First-principles data

According to r2SCAN meta-GGA, the (10-10) surface of MoCo5 in P-62m (15.1 Å film) (remark: doubtful) has a γ_surf of 2.63 J/m^2. According to DFT-LDA, a (101)-oriented surface of Ca₄PtAu intermetallic in P4/mmm (16.2 Å thick) (remark: doubtful: it includes the strain energy of another functional's geometry) has a γ_surf of 0.60 J/m^2. At the PET-MAD-S 1.6 (machine-learned potential) level, a (010)-oriented surface of PtAg₃ intermetallic in C2/m (7.1 Å thick) shows a γ_surf of 1.31 J/m^2. According to DFT (PBEsol), a (100)-oriented surface of cesium rhodium arsenide CsRh₂As₂ in I4/mmm (8.0 Å thick) has a γ_surf of 0.96 J/m^2. At the r²SCAN+SOC level, a (100)-oriented surface of BaPtPdIn₂ intermetallic in P4/nmm (4.7 Å thick) (remark: doubtful: it includes the strain energy of another functional's geometry) shows a γ_surf of 0.72 J/m^2. At the mBEEF level, the (110) surface of Hf3Pd5 in P4/mmm (4.8 Å film) (remark: doubtful: it includes the strain energy of another functional's geometry) shows a γ_surf of 1.47 J/m^2. At the r2SCAN meta-GGA level, the (100) surface of RbCuFCl2 in I4/mcm (14.6 Å film) shows a γ_surf of 0.24 J/m^2. At the r2SCAN meta-GGA level, a (101)-oriented surface of elemental gallium-III (9.5 Å thick) shows a γ_surf of 0.41 J/m^2. When Ga (Cmce) is measured, the mean surface energy is 0.767 J/m² (283 to 293 K). According to DFT (PBEsol), a (11-20)-oriented surface of palladium nickel fluoride PdNiF₂ in R-3m (4.3 Å thick) has a γ_surf of 0.67 J/m^2. According to HISS, a (10-11)-oriented surface of Ni₃Sn₂ intermetallic in R-3m (13.2 Å thick) (remark: doubtful: it includes the strain energy of another functional's geometry) has a γ_surf of 1.41 J/m^2. At the DFT-LDA level, the (110) surface of RbKAu2 in Amm2 (10.0 Å film) (remark: doubtful: it includes the strain energy of another functional's geometry) shows a γ_surf of 0.30 J/m^2. According to vdW-DF, a (001)-oriented surface of potassium ruthenium bromide K₂RuBr₆ in C2/m (11.8 Å thick) (remark: doubtful: it includes the strain energy of another functional's geometry) has a γ_surf of 0.18 J/m^2. At the HSE06 hybrid DFT level, a (100)-oriented surface of TiNb₃Ga₂ intermetallic in Cmmm (10.7 Å thick) (remark: doubtful: it includes the strain energy of another functional's geometry) shows a γ_surf of 2.22 J/m^2. According to r²SCAN+SOC, a (11-20)-oriented surface of cesium gold arsenide Cs₅AuAs₂ in R-3m (15.3 Å thick) (remark: doubtful: it includes the strain energy of another functional's geometry) has a γ_surf of 0.29 J/m^2. At the r²SCAN+rVV10 level, a (100)-oriented surface of cesium sodium antimonide CsNaSb in I4/mmm (5.5 Å thick) shows a γ_surf of 0.32 J/m^2. At the BEEF-vdW level, the (100) surface of BaZn2Sb2 in P4/nmm (10.1 Å film) (remark: doubtful: it includes the strain energy of another functional's geometry) shows a γ_surf of 0.39 J/m^2. According to HSE06 hybrid DFT, a (001)-oriented surface of γ-caesium lead iodide in Pnma (8.8 Å thick) has a γ_surf of 0.11 J/m^2. At the r²SCAN+SOC level, a (101)-oriented surface of Ba₅AgZn₄ intermetallic in P4/mmm (11.8 Å thick) (remark: doubtful: it includes the strain energy of another functional's geometry) shows a γ_surf of 0.59 J/m^2. According to r2SCAN meta-GGA, a (100)-oriented surface of BaZnIn₃ intermetallic in I4mm (7.1 Å thick) has a γ_surf of 0.71 J/m^2. According to TM, the (101) surface of NbRh in P4/mmm (6.8 Å film) (remark: doubtful: it includes the strain energy of another functional's geometry) has a γ_surf of 2.75 J/m^2. According to r²SCAN+rVV10+SOC, a (100)-oriented surface of AlGaAsSb in Pmm2 (18.8 Å thick) (remark: doubtful: it includes the strain energy of another functional's geometry) has a γ_surf of 0.80 J/m^2. At the HSE06 hybrid DFT level, a (11-20)-oriented surface of TlScGeCl₆ in P312 (6.7 Å thick) shows a γ_surf of 0.08 J/m^2. According to HISS, a (010)-oriented surface of Cd₃Mg₂S₂Se₃ in Cm (6.3 Å thick) (remark: doubtful: it includes the strain energy of another functional's geometry) has a γ_surf of 0.48 J/m^2. According to r2SCAN meta-GGA, a (010)-oriented surface of Ta₃Mo intermetallic in P2₁/m (4.6 Å thick) has a γ_surf of 2.74 J/m^2.